formula	space group	method	result
C22H14N2	P-1	r2SCAN+rVV10	me* (DOS) 2.0 m_e; effective density of states for electrons at T = 300 K 6.9e+19 cm⁻³; energy separation to the next conduction band 0.73 eV; hole effective mass 5.7 m_e; hole DOS effective mass 5.1 m_e; valence band effective density of states Nv at 300 K 2.9e+20 cm⁻³
NaInHfF6	P-31c	DFT-r2SCAN	formation energy relative to the convex hull 68 meV/atom; crystal binding energy relative to isolated atoms 5.00 eV per atom; density ρ 4.32 g/cm³; formation energy E_f calculated with spin–orbit coupling (SOC) -3.318 eV per atom
C5H6N2O4	C2/c	DFT-HSE06	computed minimum direct energy gap 4.85 eV; computed energy gap including spin-orbit interaction 4.85 eV
Cs4AgAuBr2	I4/mmm	r2SCAN+rVV10	formation energy relative to the convex hull 115 meV/atom; crystal binding energy relative to isolated atoms 2.63 eV per atom; density ρ 4.35 g/cm³; formation energy E_f calculated with spin–orbit coupling (SOC) -0.981 eV per atom
Ba2Ag5Au12	R-3m	DFT-r2SCAN	Vzz at the Ba nucleus 7.50 ×10²¹ V/m²; ηQ(Ba) 0.00; magnitude of the Ba quadrupole coupling constant 42.8 MHz; maximum barium nuclear quadrupole resonance (NQR) frequency 21.4 MHz
Zr3GeC	Cmcm	DFT-r2SCAN	average partial charge on zirconium by Bader partitioning 1.37 e; average partial charge on germanium by Bader partitioning -1.87 e; average partial charge on carbon by Bader partitioning -2.24 e
KCdTiCl6	C2/c	r2SCAN+U+rVV10	mean atomic volume 28 Å³ per atom
TaSbO5	P2_1/m	DFT-r2SCAN	enthalpy of formation -2.1 eV per atom
SrGa2Al2	P4/nmm	DFT-r2SCAN	avg. Im ε_inter for λ from 800 to 2500 nm 21
Mg2RuIn	Imm2	DFT-r2SCAN	interband ε2 at 0.5 eV 2.2; interband ε2 at 0.75 eV 2.8; interband ε2 at 1 eV 8.4; interband ε2 at 1.25 eV 17; interband ε2 at 1.5 eV 21; interband ε2 at 2 eV 17
RbHg3F9	P6/mmm	DFT-r2SCAN	average partial charge on rubidium by Bader partitioning 0.96 e; average partial charge on mercury by Bader partitioning 1.56 e; average partial charge on fluorine by Bader partitioning -0.63 e
Li2HPO3·H2O	P21/c	r2SCAN+rVV10	shear elastic modulus 19.9 GPa; Young's modulus of elasticity 50.2 GPa; ν 0.26; density ρ 2.00 g/cm³; K 29.7 GPa; universal anisotropy 1.5